Task: estimate the MACE-MPA-0 (machine-learned potential) result for LiAlNb2O6 in Pmm2, no. 25.
Answer: minimum optical phonon frequency ω_min at the Γ point (imaginary modes negative) -145.3 cm⁻¹

Q: What does PBEsol give for Mg2ZnO3 in P-3m1, no. 164 (-0.5% isotropic strain within the (11-20) plane)?
A: The CBM effective mass is 0.31 m_e.

Task: estimate the r2SCAN+D3(BJ) result for WHfS2Se2 in Pm.
Answer: V/N 21.1 Å³/atom

Task: estimate the HSE06@PBE result for Cs2AgTaS4 in Fddd, no. 70.
Answer: theoretical Eg^dir 3.792 eV